HSE06 hybrid DFT gives B6Sb5P (P31m) (remark: doubtful: it includes the strain energy of another functional's geometry) an enthalpy of mixing ΔH_mix from the P63mc end members BP and BSb of 37.41 meV atom⁻¹.